Simulation summary

formula; space group; system; theory; remark; result
AlLuMgO4; Imma; -; DFT-HSE06; -; lowest ω_opt(Γ) (< 0 if imaginary) 76.83 cm⁻¹
Ca6HfSe2S6; Fm-3m; -; rev-vdW-DF2; -; lowest ω_opt(Γ) (< 0 if imaginary) 83.40 cm⁻¹
AlNi2; Cmc21; -; DFT-HSE06; -; lowest ω_opt(Γ) (< 0 if imaginary) 85.63 cm⁻¹
Co3Mo; Pmmn; -; SevenNet-0 (machine-learned potential); -; lowest ω_opt(Γ) (< 0 if imaginary) 114.7 cm⁻¹
AlAs4Ga4Sb; R3m; -; DFT-r2SCAN; -; lowest ω_opt(Γ) (< 0 if imaginary) 40.85 cm⁻¹
FNO; P212121; -; HSE06+D3(BJ); doubtful: it relaxed to a cell whose proportions differ from the given one's by over 8%; lowest ω_opt(Γ) (< 0 if imaginary) 31.58 cm⁻¹
ScRhCuAl; F-43m; -; DFT-PBEsol; -; "lowest ω_opt(Γ) (< 0 if imaginary) 121.4 cm⁻¹; electron-phonon coupling parameter 0.431; electronic mean free path ℓ at 300 K 5.369 nm"
Hf2MgPd3; P4/mmm; -; PET-OMat-S (machine-learned potential); -; lowest ω_opt(Γ) (< 0 if imaginary) 52.63 cm⁻¹
CrIr3Ni3V; P-6m2; -; MACE-MPA-0 (machine-learned potential); -; lowest ω_opt(Γ) (< 0 if imaginary) 85.86 cm⁻¹
CsSbCl6; R-3; +1.2% biaxial strain in the (0001) plane; DFT-PBEsol; -; "lowest ω_opt(Γ) (< 0 if imaginary) 30.16 cm⁻¹; average electronic part of the relative permittivity 3.075; static refractive index n(0) averaged over directions 1.753"
Al2As2InP; I-4m2; at p = 2 GPa; DFT-r2SCAN; -; "lowest ω_opt(Γ) (< 0 if imaginary) 67.67 cm⁻¹; average lattice thermal conductivity at 300 K 22.37 W/(m K); lattice thermal conductivity perpendicular to the c axis at 300 K 26.12 W/(m K); mean κ_lat of the monoisotopic crystal at T = 300 K 22.41 W/(m K)"
CaIrLa2; R3m; at p = 2 GPa; DFT-HSE06; -; lowest ω_opt(Γ) (< 0 if imaginary) 60.30 cm⁻¹
CdPb2S3; Immm; on the lattice of MgPb2S3; DFT-PBEsol; -; lowest ω_opt(Γ) (< 0 if imaginary) 23.00 cm⁻¹
CuHfIr; Cmcm; +0.8% isotropic strain within the (010) plane; DFT-r2SCAN; -; lowest ω_opt(Γ) (< 0 if imaginary) 85.19 cm⁻¹
HfZrMo2Ge2; I4mm; -; DFT-r2SCAN; -; lowest ω_opt(Γ) (< 0 if imaginary) 103.7 cm⁻¹
BaBrO6RbSr; R3m; -; r2SCAN+D3(BJ); -; "lowest ω_opt(Γ) (< 0 if imaginary) 104.9 cm⁻¹; average electronic part of the relative permittivity 3.261; static refractive index n(0) averaged over directions 1.806"